Calculated properties

Calculations on FeIr3Ga2 [P4/mmm] with optB88-vdW yield an electronic density of states near the Fermi level (within about 0.2 eV) of 0.493 states/eV per atom, a spin polarisation in the vicinity of the Fermi level of -51.09 % and a highest spin magnetic moment among all atomic sites of 2.992 μB.